formula & space group & method & n-type DOS effective mass [m₀] & N$_c$ at room temperature [per cm³] & spacing of the two lowest conduction bands in the spin channel of the CBM [eV] & absolute energy difference between the majority- and minority-spin conduction band edges [eV] & hole effective mass [m₀] & density of states effective mass of holes [m₀] \\
\hline
NpCu$_{2}$CeO$_{2}$S$_{2}$ & P4mm & r2SCAN & 1.4 & 4e+19 & 0.40 & 0.40 & 20 & 12 \\